First-principles data

Crystal & Symmetry & System & Method & Remark & Result \\
\hline
TiSnTaSe$_{6}$ & P3m1 & - & r2SCAN & - & density of states within about 0.4 eV of the Fermi level 0.303 states/eV per atom \\
RuSn$_{2}$ & I4/mcm & substitutional Au impurity at the Sn site, 1/16 substitution & BEEF-vdW & - & density of states within about 0.4 eV of the Fermi level 0.656 states/eV per atom \\
RhPt$_{4}$Al$_{5}$ & P4/m & neutral Al-site vacancy (8-fold site), simulation box of 30 atoms & HSE06 & - & density of states within about 0.4 eV of the Fermi level 0.338 states/eV per atom \\
WTiMo2Se8 (tungsten titanium molybdenum selenide) & #25 & neutral vacancy on the molybdenum sublattice (site 2 of 2), 24-atom supercell & rVV10 & - & density of states within about 0.4 eV of the Fermi level 0.552 states/eV per atom \\
Zr$_{3}$NbCu$_{2}$ & P4/mmm & substitutional Ta impurity at the Nb site, 1/4 substitution & r2SCAN & doubtful: the k-mesh, or the interpolation on it, may be too coarse & density of states within about 0.4 eV of the Fermi level 1.058 states/eV per atom \\
Nb$_{3}$WMo$_{4}$ & P4/mmm & - & LDA & - & density of states within about 0.4 eV of the Fermi level 0.585 states/eV per atom \\
WMo2VSe8 & Pmm2 & neutral H interstitial, 24-atom cell & HSEsol+SOC & - & density of states within about 0.4 eV of the Fermi level 0.162 states/eV per atom \\
Sn4SbP2 & R-3m & Al substituting for Sn (6-fold site), 1 in 16 & PBEsol & - & density of states within about 0.4 eV of the Fermi level 0.390 states/eV per atom \\
A15 Cr$_{3}$Ir & - & substitutional Sn impurity at the Ir site, dopant: Sn, 25% & MS2 & - & density of states within about 0.4 eV of the Fermi level 1.131 states/eV per atom \\
Sr$_{2}$WAgO$_{6}$ & C2/m & substitutional La impurity at the Sr site, 1/6 substitution & HSEsol & doubtful: the cells may differ in a second way, such as a distortion that only some of them made, so their differences needn't come from the stated change & density of states within about 0.4 eV of the Fermi level 0.006 states/eV per atom \\
MnGaGe & P4/nmm & Sb substituting for Ge, 1 in 8 & PBEsol & - & density of states within about 0.4 eV of the Fermi level 0.606 states/eV per atom; spin polarisation near the Fermi level -42.31 %; largest spin moment on one atom 1.804 μB \\
ZrSnS$_{3}$Se & Cm & substitutional Br impurity at the S site (site 4 of 6), dopant: Br, 16.7% & HSE12s & - & density of states within about 0.4 eV of the Fermi level 0.148 states/eV per atom \\
La6YS8 & I4/mmm & neutral Y-on-La antisite, 30-atom cell & BEEF-vdW & - & density of states within about 0.4 eV of the Fermi level 0.554 states/eV per atom \\
Hf$_{2}$Zr$_{2}$WC$_{5}$ & R3m & substitutional Mo impurity at the Hf site (site 2 of 2), 1/6 substitution & r2SCAN & doubtful: the cells may differ in a second way, such as a distortion that only some of them made, so their differences needn't come from the stated change & density of states within about 0.4 eV of the Fermi level 0.242 states/eV per atom \\
Y2Mg3SiGe & P-1 & - & r2SCAN & - & density of states within about 0.4 eV of the Fermi level 0.455 states/eV per atom; energy of mixing from Y2Mg3Si2 and Y2Mg3Ge2 in the C2/m structure 2.588 meV/atom \\
ZrSnS$_{2}$Te$_{2}$ & P3m1 & substitutional Ga impurity at the Sn site (next to 6 S), 1/8 substitution & r²SCAN+D3(BJ) & - & density of states within about 0.4 eV of the Fermi level 0.275 states/eV per atom \\